{"formula": "Pd4Au", "sg": "Immm", "case": "+1.5% biaxial strain in the (010) plane, other dimensions held", "xc": "PBEsol", "remark": "without LO-TO splitting", "maximum zone-center phonon frequency (no LO-TO splitting) [1/cm]": 194}
{"formula": "Ba3Sr3P3ICl2", "sg": "Cm", "case": "-3.6% biaxial strain in the (001) plane, other dimensions held", "xc": "HSE06", "remark": "without LO-TO splitting", "maximum zone-center phonon frequency (no LO-TO splitting) [1/cm]": 269}
{"formula": "CaGaPO", "sg": "No. 156", "xc": "r2SCAN", "remark": "without LO-TO splitting", "maximum zone-center phonon frequency (no LO-TO splitting) [1/cm]": 559}
{"formula": "In2Ga2PAs3", "sg": "R3m", "case": "at 4 GPa", "xc": "PBEsol", "remark": "without LO-TO splitting", "maximum zone-center phonon frequency (no LO-TO splitting) [1/cm]": 338}
{"formula": "vacancy-ordered double perovskite rubidium hexaiodoplatinate", "xc": "PBEsol", "remark": "without LO-TO splitting", "maximum zone-center phonon frequency (no LO-TO splitting) [1/cm]": 184}
{"formula": "half-Heusler VCoGe", "xc": "PBEsol", "remark": "without LO-TO splitting", "maximum zone-center phonon frequency (no LO-TO splitting) [1/cm]": 301}
{"formula": "TiNi2As2", "sg": "P-3m1", "xc": "PET-OMat-S (machine-learned potential)", "remark": "without LO-TO splitting", "maximum zone-center phonon frequency (no LO-TO splitting) [1/cm]": 274}
{"formula": "Ca₃MgN", "sg": "No. 221", "xc": "PET-MAD-S 1.6 (machine-learned potential)", "remark": "without LO-TO splitting", "maximum zone-center phonon frequency (no LO-TO splitting) [1/cm]": 254}